DFT results

m-lanthanum vanadate, point defect Cd_V, 1 in 4 / DFT (r2SCAN) / net magnetic moment of the simulation cell (spin only): 3 μB / maximum site-projected spin moment: 0.843 μB
delafossite copper(I) aluminate (R-3m), point defect Ta_Cu, 25% Ta / TASK / net magnetic moment of the simulation cell (spin only): 2 μB / maximum site-projected spin moment: 1.047 μB
Mg2AgAlTe4 (I-42m), point defect Ti_Al, 1 in 5 / DFT (PBEsol) / net magnetic moment of the simulation cell (spin only): 1 μB / maximum site-projected spin moment: 0.887 μB
SiC2N4 (Pn-3m), point defect Au_Si, 1 in 8 / DFT (r2SCAN) / net magnetic moment of the simulation cell (spin only): 3 μB / maximum site-projected spin moment: 0.769 μB
copper(I) dicyanamide (Cmcm), point defect Pt_Cu, 1 in 6 / rev-vdW-DF2 (remark: doubtful: the moment doesn't fit the electron count, so bands are partly filled on this k-mesh) / net magnetic moment of the simulation cell (spin only): 0.875 μB / maximum site-projected spin moment: 0.343 μB
Cs2RhF4Cl2 (I4/mmm), point defect V_Cl^×, 36-atom cell / DFT (PBEsol) / net magnetic moment of the simulation cell (spin only): 3 μB / maximum site-projected spin moment: 0.523 μB
InGa5S6 (P3m1), point defect Zn_In, 1 in 4 / rVV10 (remark: doubtful) / net magnetic moment of the simulation cell (spin only): 0.331 μB / maximum site-projected spin moment: 0.023 μB
Ga4TeSe3 (Pmn21), Ge substituting for Ga (site 3 of 4), 1 in 16 / rVV10 (remark: doubtful: the moment doesn't fit the electron count, so bands are partly filled on this k-mesh) / net magnetic moment of the simulation cell (spin only): 0.555 μB / maximum site-projected spin moment: 0.080 μB
CaMgTi2O6 (R3), point defect Cu_Mg, 1 in 4 / HLE17 / net magnetic moment of the simulation cell (spin only): 1 μB / maximum site-projected spin moment: 0.541 μB
K2LiGaAs2 (Cmce), point defect Zn_Ga, 1 in 4 / hybrid DFT (HSE06) (remark: doubtful) / net magnetic moment of the simulation cell (spin only): 0.333 μB / maximum site-projected spin moment: 0.033 μB
zirconium molybdate (C2/m), point defect Sc_Zr, 1 in 4 / DFT-LDA / net magnetic moment of the simulation cell (spin only): 0.975 μB / maximum site-projected spin moment: 0.065 μB
In3GaP2Sb2 (P3m1), point defect Sn_In (next to 3 P and 1 Sb), 8.33% Sn / PBE0 (remark: doubtful) / net magnetic moment of the simulation cell (spin only): 0.000 μB / maximum site-projected spin moment: 0.000 μB